First-principles data

Within B3LYP-D4/C-PCM, the second transition state in the aqueous oxidation of the Si-C bond of Si(OH)F2-CH3 (a cluster model of a low-k organosilicate) by H2O2 with F⁻ (3 further explicit waters, etchant at 1 mol/L, its parts already together, multistep oxidation; at this point: C-O forms, Si-C breaks, O-O breaks and H transfer) is found to have an internuclear distance of the scissile Si–C bond to the leaving group of 2.021 Å and an imaginary frequency magnitude of 632 1/cm. Within ωB97X-D3(BJ), the reactant complex of the gas-phase insertion Si(CH3)3(N(CH3)2) + GeH2 → CH3GeH2Si(CH3)2N(CH3)CH3 (singlet state) is found to have a d(Si–C) for the bond broken by the reaction of 1.86 Å, a MBO(Si–C) for the bond broken during the reaction of 1.19, a Si–Ge distance (bond formed in the reaction) of 3.17 Å, a Mayer bond order of the Si–Ge bond formed in the reaction of 0.04, a Ge–C distance (bond formed in the reaction) of 3.45 Å and a Mayer bond order of the Ge–C bond formed in the reaction of 0.00. the fourth transition state in the aqueous cleavage of the Si-C bond of SiF3-C(SiH3)3 (a cluster model of SiC or SiCO) by HF2⁻ (3 further explicit waters, etchant at 1 mol/L, associative path; at this point: 2 H transfers) was studied in B3LYP-D4/C-PCM, where its internuclear distance of the scissile Si–C bond to the leaving group equals 5.921 Å and its imaginary frequency magnitude equals 133 1/cm. Within B3LYP-D4/C-PCM, the intermediate in the aqueous cleavage of the Si-C bond of Si(OH)3-CH2F (a cluster model of a low-k film, as made or after a plasma) by water (3 further explicit waters, in pure water, associative path; at this point: adduct) is found to have an internuclear distance of the scissile Si–C bond to the leaving group of 1.912 Å.